LC-ωPBE-D3(BJ)/SMD//B3LYP-D4 run on HF2⁻-mediated Sn–O bond cleavage in the SnF3-OSi(OH)3 cluster model of tin silicate in aqueous solution, pathway with the entering group first bound to the metal, at 1 M etchant with 3 more explicit waters (remark: this method missed its lab check; the change with temperature is unreliable; the metal has fewer neighbors than in many solids, so may react far more easily than its film; the metal may hold too few waters; ωB97M-V's barriers on metals are below measured ones; forms with a further bridge, which can be much lower, were left out) finished: log10 of the Eyring rate per bond in s⁻¹ (80 °C, 1 mol/L of etchant) = 4.2